GaIn₃PSb₃ [R3m] | PET-OMat-S (machine-learned potential) | bulk modulus K 41 GPa